| compound | system | functional | remark | total electron ionization cross section at 70 eV [Å²] | total electron ionization cross section at 100 eV [Å²] | total electron ionization cross section at 200 eV [Å²] | total electron ionization cross section at 500 eV [Å²] | total electron ionization cross section at 1000 eV [Å²] |
|---|---|---|---|---|---|---|---|---|
| gaseous InHF | name: fluorohydridoindium | binary-encounter-Bethe (BEB) theory on G0W0 levels//ωB97X-D3(BJ) | not checked against measurements | 5.86 | 5.99 | 5.24 | 3.40 | 2.15 |
| gaseous Si(OH)2 | name: dihydroxosilicon | binary-encounter-Bethe (BEB) theory on G0W0 levels//ωB97X-D3(BJ) | not checked against measurements | 7.05 | 6.97 | 5.70 | 3.43 | 2.10 |
| gaseous TiF2(NH2) | name: amidodifluorotitanium | binary-encounter-Bethe (BEB) theory on G0W0 levels//ωB97X-D3(BJ) | not checked against measurements | 8.40 | 8.69 | 7.60 | 4.85 | 3.05 |
| gaseous Hf(OMe)4(thf) | name: tetramethoxo(tetrahydrofuran)hafnium | binary-encounter-Bethe (BEB) theory on Hartree-Fock orbitals with an ωB97M-V threshold | not checked against measurements | 32.2 | 32.2 | 26.6 | 16.1 | 9.85 |
| gaseous RuCp(SiH3)(CO)2 | name: dicarbonyl(cyclopentadienyl)(silyl)ruthenium | binary-encounter-Bethe (BEB) theory on G0W0 levels//ωB97X-D3(BJ) | not checked against measurements | 27.9 | 27.3 | 21.9 | 13.0 | 7.93 |
| gaseous RuH(CO)3 | name: tricarbonylhydridoruthenium | binary-encounter-Bethe (BEB) theory on G0W0 levels//ωB97X-D3(BJ) | not checked against measurements | 15.3 | 15.4 | 12.9 | 7.93 | 4.90 |
| gaseous VH4 | name: vanadium tetrahydride | binary-encounter-Bethe (BEB) theory on G0W0 levels//ωB97X-D3(BJ) | not checked against measurements | 5.93 | 5.76 | 4.63 | 2.78 | 1.70 |
| gaseous C3F3 | name: trifluoropropargyl radical | binary-encounter-Bethe (BEB) theory on G0W0 levels//ωB97X-D3(BJ) | not checked against measurements | 8.17 | 8.53 | 7.54 | 4.85 | 3.05 |
| gaseous Si(nBu)F2 | name: butyldifluorosilicon | binary-encounter-Bethe (BEB) theory on G0W0 levels//ωB97X-D3(BJ) | not checked against measurements | 16.0 | 15.9 | 13.1 | 7.87 | 4.82 |
| gaseous MgEt2 | name: diethylmagnesium | binary-encounter-Bethe (BEB) theory on G0W0 levels//ωB97X-D3(BJ) | not checked against measurements | 16.3 | 15.4 | 11.7 | 6.64 | 3.97 |
| gaseous SnCl3(NMe2) | name: trichloro(dimethylamido)tin | binary-encounter-Bethe (BEB) theory on G0W0 levels//ωB97X-D3(BJ) | not checked against measurements | 21.7 | 20.8 | 16.1 | 9.23 | 5.54 |
| gaseous WOI2 | name: diiodooxotungsten | binary-encounter-Bethe (BEB) theory on G0W0 levels//ωB97X-D3(BJ) | not checked against measurements | 17.0 | 16.0 | 12.1 | 6.87 | 4.12 |
| gaseous AsH2(vinyl) | name: vinylarsine | binary-encounter-Bethe (BEB) theory on G0W0 levels//ωB97X-D3(BJ) | not checked against measurements | 10.2 | 9.57 | 7.24 | 4.09 | 2.44 |
| gaseous Si(SH)4 | name: tetrakis(sulfanyl)silane | binary-encounter-Bethe (BEB) theory on G0W0 levels//ωB97X-D3(BJ) | not checked against measurements | 19.9 | 18.5 | 13.7 | 7.58 | 4.48 |
| gaseous RuBr2(CO)3 | name: dibromotricarbonylruthenium | binary-encounter-Bethe (BEB) theory on G0W0 levels//ωB97X-D3(BJ) | not checked against measurements | 22.7 | 22.2 | 17.8 | 10.6 | 6.48 |
| gaseous ZnEt(OtBu) | name: (tert-butoxo)(ethyl)zinc | binary-encounter-Bethe (BEB) theory on G0W0 levels//ωB97X-D3(BJ) | not checked against measurements | 22.1 | 21.9 | 18.0 | 11.1 | 6.90 |
| gaseous MoMeF4 | name: tetrafluoro(methyl)molybdenum | binary-encounter-Bethe (BEB) theory on G0W0 levels//ωB97X-D3(BJ) | not checked against measurements | 11.5 | 12.0 | 10.7 | 6.90 | 4.35 |
| gaseous InMe2(CH2SiMe3) | name: dimethyl(trimethylsilylmethyl)indium | binary-encounter-Bethe (BEB) theory on G0W0 levels//ωB97X-D3(BJ) | not checked against measurements | 27.7 | 26.6 | 20.8 | 12.2 | 7.38 |
| gaseous SiHClI | name: chloroiodosilyl radical | binary-encounter-Bethe (BEB) theory on G0W0 levels//ωB97X-D3(BJ) | not checked against measurements | 12.5 | 11.6 | 8.46 | 4.66 | 2.75 |
| gaseous Pt(CO)3(PH3) | name: tricarbonyl(phosphine)platinum | binary-encounter-Bethe (BEB) theory on G0W0 levels//ωB97X-D3(BJ) | not checked against measurements | 20.6 | 20.4 | 16.7 | 10.0 | 6.16 |
| gaseous ZnMe2(py) | name: dimethyl(pyridine)zinc | binary-encounter-Bethe (BEB) theory on G0W0 levels//ωB97X-D3(BJ) | not checked against measurements | 22.4 | 22.1 | 18.3 | 11.2 | 7.00 |